First-principles data

DFT (LDA) predicts that MgCd₃ZnTe₅ in R3m (remark: doubtful: it includes the strain energy of another functional's geometry) has a formation energy from the elements of -0.43 eV atom⁻¹. PET-OMat-S (machine-learned potential) gives SrCa3S4 in P4/mmm a G_VRH of 36.85 GPa, an E_Hill of 90.28 GPa, a stiffness matrix element C11 of 101.4 GPa, a stiffness matrix element C12 of 39.54 GPa, a stiffness matrix element C13 of 22.92 GPa and a stiffness matrix element C33 of 119.0 GPa. PET-OMat-S (machine-learned potential) gives Hf₂TiN in Immm a softest optical mode frequency at q = 0 (negative if unstable) of 118.3 cm^-1. DFT-r2SCAN gives AgCuMnSiTe4 in I-4 a formation energy from the elements of -0.22 eV atom⁻¹.